Calculations on the product complex of the gas-phase ligand exchange Ir(Me-amd)(CO)2 + Zn(C2H5)2 → Ir(C2H5)(CO)2 + Zn(Me-amd)(C2H5) (singlet; Me-amd: N,N'-dimethylacetamidinate) with ωB97X-D3(BJ) yield a Zn-N distance (bond that the reaction forms) of 1.97 Å and a Zn-N Mayer bond order (bond that the reaction forms) of 0.69.